Calculated properties

| crystal | symmetry | functional | result |
|---|---|---|---|
| PtCaP2O7 | Imma | r2SCAN | field gradient Vzz (Ca) -4.29 ×10²¹ V/m²; field gradient's asymmetry (Ca) 0.13; quadrupole coupling size (Ca) 4.23 MHz; highest NQR line (Ca) 0.905 MHz; field gradient Vzz (P) 4.89 ×10²¹ V/m²; field gradient's asymmetry (P) 0.72 |
| Tl2MnF5·H2O | Cmcm | r2SCAN+U+rVV10 shifted to the HSE06 gap | refractive index at long wavelengths 1.76; electronic permittivity 3.10; refractive index at 589 nm 1.79; birefringence at long wavelengths 0.059; birefringence at 589 nm 0.065; Abbe number 35 |
| Sc4RhZn3 | P4/mmm | r2SCAN | formation energy -0.57 eV/atom |
| NiCo2Fe8 | C2/m | r2SCAN | plasma frequency 6.15 eV; rms Fermi velocity 5.87 ×10⁵ m/s; resistivity times mean free path 10.3 ×10⁻¹⁶ Ω m²; lowest plasma frequency 6.05 eV; highest plasma frequency 6.29 eV; resistivity times mean free path along best axis 9.35 ×10⁻¹⁶ Ω m² |
| RuCuSr2O6 | I4/m | r2SCAN+U | colour CIELAB (L*) 61; colour CIELAB (a*) -3; colour CIELAB (b*) 0.00; colour CIELAB (C*) 3 |
| Al3Sc4Ge | Pmm2 | r2SCAN | nearest neighbours (Al–Ge) 2.55 Å; nearest neighbours (Al–Al) 2.57 Å; nearest neighbours (Sc–Ge) 2.85 Å; nearest neighbours (Sc–Al) 2.89 Å |
| cubic perovskite BaGeO3 | Pm-3m | r2SCAN | interband ε2 (3 eV) 0.91; interband ε2 (5 eV) 0.90 |
| PuRbSiS4 | P-1 | r2SCAN+rVV10 | effective density of valence states at 300 K 1.1e+21 per cm³; distance to the next valence band of its spin 0.00 eV; distance to the valence top of the other spin 1.08 eV |